First-principles data

Crystal & Space group & Functional & Percent a-axis strain at 1% volumetric strain & Axial strain ε$_b$ (%) at a volume strain of 1% & per cent change in c-axis length for a unit-cell volume change of 1 per cent \\
\hline
BiSb$_7$Te$_{12}$ & C2/m, no. 12 & r²SCAN+rVV10 & 0.17 & 0.17 & 0.56 \\